Calculated properties

compound; space group; case; functional; remark; result
sinoite (N2OSi2); -; H-H pair (H_i–H_i), charge +1, spin 1/2, about C1 symmetry, nucleus: Si with 1 O at 1.62 Å and 3 N at 1.72 to 1.73 Å, 2.72 Å from the atom with the most spin; DD-PBE0 on HSE06 geometries; this charge is never the stable one; net spin on the atom (in its Voronoi cell) -0.002 electrons
4H-CSi; -; O-H pair (O_C–H_i), 4H polytype, charge 0, spin 1/2, on the quasi-cubic site of C, about C1 symmetry, nucleus: Si with 1 H at 1.55 Å and 3 C at 1.86 to 1.90 Å, 3.29 Å from the atom with the most spin; PBEsol on HSE06 geometries; this charge is never the stable one; net spin on the atom (in its Voronoi cell) 0.096 electrons
HfSiO4; I41/amd; vacancy of Hf next to interstitial H, charge 0, spin 1/2, about C1 symmetry, nucleus: O with 1 Si at 1.61 Å and 2 Hf at 2.13 to 2.27 Å, 2.73 Å from the atom with the most spin; r2SCAN on HSE06 geometries; this charge is never the stable one; net spin on the atom (in its Voronoi cell) 0.036 electrons
beta-Ga2O3; C2/m; vacancy of Ga, charge 0, spin 1/2, on the Ga site with 4 O at a mean 1.84 Å, about C1 symmetry, nucleus: Ga with 6 O at 1.92 to 2.20 Å, 2.2 Å from the atom with the most spin; HSE06 hybrid DFT; this charge is never the stable one; "net spin on the atom (in its Voronoi cell) -0.001 electrons; net s spin on the atom (in its PAW sphere) -0.001 electrons; net p spin on the atom (in its PAW sphere) -0.002 electrons; net d spin on the atom (in its PAW sphere) 0.001 electrons"
quartz (O2Si); P3221; Sn-O pair (Sn_Si–O_i), charge +1, spin 1/2, about C1 symmetry, nucleus: Si with 4 O at 1.58 to 1.74 Å, 2.32 Å from the atom with the most spin; PBEsol on HSE06 geometries; -; net spin on the atom (in its Voronoi cell) 0.002 electrons
diamond cubic Si; -; Zn at an interstitial site (Zn_i), charge +1, spin 1/2, about Td symmetry, nucleus: Si with 4 Si at 2.35 to 2.36 Å, 4.83 Å from the atom with the most spin, mean of 4 alike; r2SCAN on HSE06 geometries; probably depends on the cell's size; net spin on the atom (in its Voronoi cell) 0.046 electrons
monoclinic HfO2; P21/c; Si on Hf's site next to a vacancy of Hf, charge -3, spin 1/2, about C1 symmetry, nucleus: Hf with 7 O at 2.03 to 2.23 Å, 2.11 Å from the atom with the most spin; HSE06 hybrid DFT; -; "net spin on the atom (in its Voronoi cell) -0.014 electrons; net s spin on the atom (in its PAW sphere) -0.001 electrons; net p spin on the atom (in its PAW sphere) -0.001 electrons; net d spin on the atom (in its PAW sphere) -0.014 electrons"
zinc blende InP; F-43m; In vacancy (V_In), charge -1, spin 1, about C2v symmetry, nucleus: In with 4 P at 2.53 to 2.59 Å, 4.86 Å from the atom with the most spin, mean of 4 alike; HSE06 hybrid DFT; "a lower, rearranged state exists; the ground state is unsure"; "net spin on the atom (in its Voronoi cell) 0.007 electrons; net s spin on the atom (in its PAW sphere) 0.002 electrons; net p spin on the atom (in its PAW sphere) 0.005 electrons; net d spin on the atom (in its PAW sphere) 0.002 electrons"
beta-N4Si3; -; Ti at an interstitial site (Ti_i), charge +1, spin 3/2, about S6 symmetry, nucleus: Si with 4 N at 1.73 to 1.74 Å, 5.75 Å from the atom with the most spin, mean of 6 alike; PBEsol on HSE06 geometries; -; net spin on the atom (in its Voronoi cell) 0.001 electrons
alpha-Al2O3; R-3c; Y replacing Al (Y_Al), charge +1, spin 1/2, about C1 symmetry, nucleus: Y with 8 O at 2.06 to 3.07 Å, part of the defect, 4.19 Å from the atom with the most spin; HSE06 hybrid DFT; -; "net spin on the atom (in its Voronoi cell) 0.007 electrons; net s spin on the atom (in its PAW sphere) 0.001 electrons; net p spin on the atom (in its PAW sphere) 0.013 electrons; net d spin on the atom (in its PAW sphere) 0.007 electrons; net f spin on the atom (in its PAW sphere) 0.003 electrons"
2H-AlN; -; Si replacing N (Si_N), charge +2, spin 3/2, about C3v symmetry, nucleus: Si with 4 Al at 2.39 to 2.42 Å, part of the defect and with the most spin; HSE06 hybrid DFT; -; "net spin on the atom (in its Voronoi cell) 1.451 electrons; net s spin on the atom (in its PAW sphere) 0.024 electrons; net p spin on the atom (in its PAW sphere) 0.675 electrons; net d spin on the atom (in its PAW sphere) 0.014 electrons"
zinc-blende GaP; F-43m; O on P's site, charge 0, spin 1/2, about C3v symmetry, nucleus: P with 4 Ga at 2.35 to 2.36 Å, 2.36 Å from the atom with the most spin, mean of 3 alike; PBEsol on HSE06 geometries; -; net spin on the atom (in its Voronoi cell) 0.048 electrons